DFT results

a-HfO2 slab with 6.7 surface OH per nm², reaction OH* + Hhfac → hfac* + H2O (Hhfac = hexafluoroacetylacetone (enol)), 1.19 nm² periodic slab, gas held at 10 Pa
functional: transition-state theory on HSE06-D3(BJ)//r2SCAN+rVV10
remark: not checked against measurements; one patch of a glass that a learned potential made; other bonds change too; with estimated vibrations
Arrhenius activation energy of desorption of the gaseous product (250 °C): 1.73 eV
log10 of the rate constant of desorption of the gaseous product in s⁻¹ (250 °C): -1.5

a-SiO2 slab with 4.1 surface OH per nm², reaction O-H* + Hf(NMe2)4 → O-Hf(NMe2)3* + HNMe2 (Hf(NMe2)4 = tetrakis(dimethylamido)hafnium) at a full inhibitor layer of butyl(dimethylamino)dimethylsilane (bound by SiMe2(nBu)(NMe2) + H* → SiC6H15* + C2H7N; 2.1 per nm²), 1.45 nm² periodic slab, gas held at 10 Pa
functional: transition-state theory on r2SCAN+rVV10
remark: not checked against measurements; one patch of a glass that a learned potential made; the slab has a lower form; with estimated vibrations
Arrhenius activation energy of desorption of the gaseous product (250 °C): 0.42 eV
log10 of the prefactor of desorption of the gaseous product in s⁻¹ (250 °C): 16.8
log10 of the rate constant of desorption of the gaseous product in s⁻¹ (250 °C): 12.8

a-Si3N4 with 4.3 NH2/nm² and 4.3 NH/nm², reaction [C2H4S2]H* + HfCl4 → [C2H4S2]HfCl3* + HCl at a full inhibitor layer of 1,2-ethanedithiol (bound by ethanedithiol + NH2* → C2H5S2* + NH3; 3.4 per nm²), less one molecule per cell,, 1.16 nm² periodic slab, gas held at 10 Pa
functional: transition-state theory on ωB97M-V//r2SCAN+rVV10
remark: not checked against measurements; its edge-sharing tetrahedra may be unusually reactive; one patch of a glass that a learned potential made; the reference layer relaxed to a lower form; the slab has a lower form; with estimated vibrations
Arrhenius activation energy of desorption of the gaseous product (250 °C): 0.51 eV
log10 of the rate constant of desorption of the gaseous product in s⁻¹ (250 °C): 10.8